Simulation summary

free-standing (001) slab of polar orthorhombic (Pca21) ZrO2 with 12 cation layers, polarization along c, 1 OH⁻ adsorbed on the positive surface and 1 H⁺ on the negative surface per 27 Å² cell by r2SCAN+rVV10 (remark: not checked against measurements) -> mean bond length of O bound to 2 cations (at the polarization's negative face) 2.01 Å, mean Bader charge of O bound to 2 cations (at the polarization's negative face) -1.24 e, mean bond length of O bound to 3 cations (at the polarization's negative face) 2.18 Å, mean Bader charge of O bound to 3 cations (at the polarization's negative face) -1.35 e, mean bond length of OH bound to 2 cations (at the polarization's negative face) 2.19 Å, mean Bader charge of OH bound to 2 cations (at the polarization's negative face) -0.68 e